Simulation summary

An O atom (bonded to 2 In, 1 Ga and 1 Zn; to 1 In, 1 Ga and 1 Zn without the defect; 3.53 Å from the defect) at an O vacancy (charge 0; the missing O was bonded to 1 In, 1 Ga and 1 Zn; nearest metals Zn at 1.6 Å, Ga at 1.6 Å, In at 2.2 Å, Ga at 3.2 Å and Ga at 3.7 Å) in amorphous In-Ga-Zn-O (In:Ga:Zn = 3:2:1) was studied in HSE06 on r2SCAN geometries (remark: such values missed their lab check; a learned potential made the glass), where its ¹⁷O quadrupolar coupling constant C_Q equals -3.57 MHz. An O atom (bonded to 3 In and 1 Zn at 1.97 to 2.35 Å) in a-InZnO (In:Zn = 2:1) (quenched structure 6, no defects) was studied in LAK on r2SCAN geometries (remark: such values missed their lab check; a learned potential made the glass), where its ¹⁷O quadrupolar coupling constant C_Q equals 5.15 MHz. An O atom (bonded to 3 Ga; 2.71 Å from the defect) at interstitial H (charge +1; as a hydroxyl; nearest metals Ga at 2.3 Å, In at 2.5 Å, In at 2.5 Å, Ga at 2.6 Å and Ga at 2.8 Å) in amorphous In-Ga-Zn-O (In:Ga:Zn = 1:4:1) was studied in LAK on r2SCAN geometries (remark: such values missed their lab check; a learned potential made the glass), where its ¹⁷O quadrupolar coupling constant C_Q equals 5.86 MHz. Within LAK on r2SCAN geometries, an O atom (bonded to 3 Zn; 1.52 Å from the defect) at interstitial H (charge +1; as a hydroxyl; nearest metals Zn at 2.3 Å, Zn at 2.4 Å, Zn at 2.6 Å, Zn at 2.6 Å and Zn at 2.6 Å) in a-InZnO (In:Zn = 1:2) (remark: such values missed their lab check; a learned potential made the glass) is found to have a ¹⁷O quadrupolar coupling constant C_Q of 2.84 MHz. An O atom (bonded to 4 In; 3.82 Å from the defect) at interstitial H (charge +1; as a hydroxyl; nearest metals In at 2.4 Å, In at 2.6 Å, In at 2.7 Å, In at 2.9 Å and In at 3.0 Å) in amorphous In2O3 (a-In2O3) was studied in DFT-r2SCAN (remark: such values missed their lab check; a learned potential made the glass), where its ¹⁷O quadrupolar coupling constant C_Q equals 1.69 MHz and its electric-field-gradient (EFG) asymmetry η equals 0.73. An O atom (bonded to 1 In, 1 Ga and 1 Zn at 1.85 to 2.11 Å) in amorphous In-Ga-Zn-O (In:Ga:Zn = 2:3:1) (quenched structure 7, no defects) was studied in r2SCAN with semicore states (remark: such values missed their lab check; a learned potential made the glass), where its ¹⁷O quadrupolar coupling constant C_Q equals 3.91 MHz. Within HSE06 on r2SCAN geometries, an O atom (bonded to 2 Ga and 1 Zn; to 2 Ga and 2 Zn without the defect; 3.25 Å from the defect) at an O vacancy (charge 0; the missing O was bonded to 4 Zn; nearest metals Zn at 1.8 Å, Zn at 1.8 Å, Zn at 1.9 Å, Zn at 3.0 Å and Ga at 3.3 Å) in a-GaZnO (Ga:Zn = 1:1) (remark: such values missed their lab check; a learned potential made the glass) is found to have a ¹⁷O quadrupolar coupling constant C_Q of 3.40 MHz. Within LAK on r2SCAN geometries, an O atom (bonded to 2 Ga and 1 Zn; 3.83 Å from the defect) at interstitial H (charge +1; as a hydroxyl; nearest metals Zn at 2.4 Å, Zn at 2.5 Å, Ga at 2.6 Å, Zn at 2.7 Å and Ga at 3.0 Å) in a-GaZnO (Ga:Zn = 2:1) (remark: such values missed their lab check; a learned potential made the glass; includes a lasting rearrangement of the glass) is found to have a ¹⁷O quadrupolar coupling constant C_Q of 4.54 MHz.